* MgCa5SSe5 [Cm]: r²SCAN density 3.648 g/cm³, mean distance to the nearest neighbour 2.840 Å, lattice constant a 7.143 Å, lattice constant b 12.35 Å, lattice constant c 7.139 Å, β of the conventional cell 109.7 °
* ZnNiRuTi [Pmmm]: r²SCAN density 8.716 g/cm³, mean distance to the nearest neighbour 2.532 Å, lattice constant a 3.199 Å, lattice constant b 3.924 Å, lattice constant c 4.143 Å, mean distance from the Ti site to its 14 nearest neighbours 2.743 Å
* Mg5PdGa [P4/mmm]: r²SCAN density 3.551 g/cm³, mean distance to the nearest neighbour 2.775 Å, lattice constant a 4.481 Å, lattice constant c 6.933 Å, mean distance from the Ga site to its 12 nearest neighbours 3.050 Å
* Hf3TeSe8 [R-3m]: r2SCAN+rVV10 density 6.739 g/cm³, mean distance to the nearest neighbour 2.686 Å, lattice constant a 7.640 Å, lattice constant c 18.93 Å, mean distance from the Hf site to its 6 nearest neighbours 2.681 Å